Q: What does HSE06 with spin–orbit coupling give for holes in CdZn3O4 [P3m1]?
A: The Seebeck coefficient at 300 K and a carrier concentration of 1e+18 cm⁻³ is 667 μV/K, the Seebeck coefficient at 300 K and a carrier concentration of 1e+19 cm⁻³ is 469 μV/K, the Seebeck coefficient at 300 K and a carrier concentration of 1e+20 cm⁻³ is 271 μV/K and the Seebeck coefficient at 300 K and a carrier concentration of 1e+21 cm⁻³ is 82 μV/K.

Task: estimate the r²SCAN with spin–orbit coupling result for electron transport in orthorhombic LuAsSe [Pnma] (remark: The undoped crystal's own electrons and holes change the coefficient by 10 μV/K or more up to 10¹⁹ per cm³ at 300 K, up to 10²⁰ at 600 K and up to 10²⁰ at 900 K, and the second set's often at heavier doping and lower temperature too. Those values hang on the gap, and on giving electrons and holes the same relaxation time. r2SCAN usually makes a gap too narrow).
Answer: Seebeck coefficient at 300 K and a carrier concentration of 1e+18 cm⁻³ -60 μV/K, Seebeck coefficient at 300 K and a carrier concentration of 1e+19 cm⁻³ -185 μV/K, Seebeck coefficient at 300 K and a carrier concentration of 1e+20 cm⁻³ -131 μV/K and Seebeck coefficient at 300 K and a carrier concentration of 1e+21 cm⁻³ -25 μV/K